Computed values

Si vacancy with added 4 H near the interface of SiO2 on the polar faces of 4H-SiC, 0.7 Å into the 4H-SiC from interface 1, the Si face, (0001), of 4H-SiC against SiO2 by HISS (remark: one site in one model; not checked against measurements) => binding energy (positive if bound) relative to 4 free H atoms (Fermi level at the CBM of 4H-SiC) 13.48 eV